Calculated properties

HfVO4 (P-421m) was studied in HSEsol, where its largest on-site spin moment equals 0.995 Bohr magnetons.
V6CrGe (Pm-3) (at 3 GPa) was studied in r2SCAN, where its mean atomic volume equals 12.9 Å3/atom.
Ti5Fe3 (Cmmm) was studied in PBEsol, where its density equals 6.388 g cm⁻³, its average nearest-neighbor distance equals 2.555 Å, its unit-cell parameter a equals 5.994 Å, its lattice parameter b equals 8.346 Å, its c-axis lattice parameter equals 4.229 Å and its mean distance d_avg of the 12 nearest atoms from the Ti site equals 2.708 Å.
Within PET-OMAD-S (machine-learned potential), Ca2Al3Ga5 (C222) is found to have a formation energy per atom of -0.37 eV per atom.
MoW3Te8 (Cm) was studied in HSE06+D3(BJ), where its DOS within ~0.4 eV of E_F equals 0.156 states/eV per atom.
MnFe14Co (Cmmm) was studied in PBEsol, where its formation energy per atom equals 0.02 eV per atom.
Cd2Zn3S2Se3 (Imm2) was studied in AM05, where its mean atomic volume equals 23.5 Å3/atom.
Mg2YSbO6 (R3) was studied in PBEsol, where its elastic constant C33 equals 222.2 GPa, its elastic constant C44 equals 83.97 GPa, its Poisson's ratio (Voigt–Reuss–Hill average) equals 0.271, its v_L (polycrystal) equals 7.044 km/s, its v_t (polycrystal) equals 3.947 km/s and its Debye temperature derived from elastic moduli equals 576.5 K.
yttrium hexaboride (YB6) (Pm-3m) was studied in HSE06, where its DOS within ~0.4 eV of E_F equals 0.109 states/eV per atom, its VRH shear modulus G equals 89.42 GPa, its aggregate Young's modulus Y (VRH) equals 230.3 GPa, its elastic constant C11 equals 482.9 GPa, its elastic constant C12 equals 29.76 GPa and its elastic constant C13 equals 29.01 GPa. In the lab, it shows a Young's modulus of 383 GPa.
Mn3MoO6 (R-3) was studied in r²SCAN+rVV10, where its net magnetization equals 1.50 Bohr magnetons per atom.
Mn3Fe2Co2 (R3m) (+0.5% (0001) biaxial strain) was studied in PBEsol, where its theoretical band gap equals 0.00 eV.
Within r2SCAN, Nb2MnSe4 (C2/m) ((110)-layered antiferromagnetic order) is found to have a DOS within ~0.4 eV of E_F of 0.373 states/eV per atom and a largest on-site spin moment of 4.121 Bohr magnetons.
Within r²SCAN+rVV10, Hf2Co2Ag (P4/mbm) is found to have a formation energy per atom of -0.16 eV per atom.
Within PET-OMAD-S (machine-learned potential), Hf3CdC2 (P63/mmc) (+1.6% (11-20) biaxial strain) is found to have a mean atomic volume of 15.9 Å3/atom.
Sc3AlSe3S3 (R3) was studied in PBE0, where its theoretical band gap equals 2.83 eV.
Within HSE06+D3(BJ), Cu2Te3 (R-3m) is found to have a theoretical band gap of 0.00 eV.